First-principles data

Crystal & Space group & Theory & First-stage gravimetric H$_2$ release capacity [%] \\
\hline
tetragonal barium tetrahydroaluminate & No. 128 & r2SCAN meta-GGA & 1.52 \\
Sr3Ni2H9 & I4/mmm & r2SCAN meta-GGA & 0.09 \\
orthorhombic NbZr$_2$H$_6$ & No. 71 & r2SCAN meta-GGA & 0.36 \\
Na2NbH6 & I4/mmm & r2SCAN meta-GGA & 0.70 \\
Na2H(BH4) & Cm & r2SCAN meta-GGA & 3.53 \\
cubic MgK$_6$H$_8$ & No. 225 & r2SCAN meta-GGA & 1.51 \\
monoclinic Mg$_3$Rb$_2$H$_8$ & No. 12 & r2SCAN meta-GGA & 0.80 \\